## ReNb4 (R-3m)
r2SCAN results
E_f: -0.20 eV per atom

## PuCoSb (F-43m)
r2SCAN results
E_f: -0.56 eV per atom

## RhRuZr4 (P4/mmm)
r2SCAN results
E_f: -0.52 eV per atom

## InPd2Si (Pmmn)
r2SCAN results
E_f: -0.53 eV per atom

## AuY4Te2Se (P2/m)
r²SCAN+rVV10 results
E_f: -1.54 eV per atom

## Pt7CrCa2P3 (I-4m2)
r2SCAN results
E_f: -0.90 eV per atom

## Sr3YAg4 (P4/mmm)
r2SCAN results
E_f: -0.24 eV per atom

## ordered K0.5Li0.5Br (Cmcm)
r²SCAN+rVV10 results
E_f: -1.85 eV per atom

## ZrCu5Zn7 (Imm2)
r2SCAN results
E_f: -0.17 eV per atom

## C20H20N4O6S2 (P-1)
r²SCAN+rVV10 results
E_f: -0.28 eV per atom

## Y2NbPt9 (P4/mmm)
r2SCAN results
E_f: -0.96 eV per atom

## NpTlRb2S4 (P2/m)
r²SCAN+rVV10 results
E_f: -1.33 eV per atom

## GaAuBr5 (C2/c)
r²SCAN+rVV10 results
E_f: -0.54 eV per atom

## RhNiCaAs2 (I-4m2)
r2SCAN results
E_f: -0.74 eV per atom

## Pu2LiNa3Se6 (C2/m)
r²SCAN+rVV10 results
E_f: -1.53 eV per atom

## ScTl3K4O8 (R-3m)
r2SCAN results
E_f: -1.61 eV per atom